Simulation summary

formula  system  functional  WBI of the Ge–Cl bond to the leaving group  central Ge atomic charge (IAO) [e]  leaving Cl atom charge (IAO) [e]
the third transition state in the aqueous cleavage of the Ge-Cl bond of Ge(OH)3-Cl by OH⁻  3 further explicit waters, etchant at 1 mol/L, associative path; at this point: Ge-Cl breaks and 2 H transfers  ωB97M-V/SMD//B3LYP-D4  0.57  1.61  -0.55